Computed values

We ran PBEsol on HSE06 geometries on substitutional Ga on the Al site next to substitutional Ge on the Al site in AlN (charge 0, spin 1/2, about Cs symmetry) (remark: this charge is never the stable one) and found that its total spin-up minus spin-down population of the Al atoms is 0.22 electrons, its total spin-up minus spin-down population of the Ga atoms is 0.00 electrons, its total spin-up minus spin-down population of the Ge atoms is 0.23 electrons and its total spin-up minus spin-down population of the N atoms is 0.55 electrons.
When an isolated Al adatom on strained Ru(0001) (in-plane εxx = εyy = −1.5%) is calculated with r²SCAN+rVV10 (remark: this method missed its lab check on metal adatoms), the atomic adsorption energy with respect to the isolated atom (negative means binding) is -4.368 eV.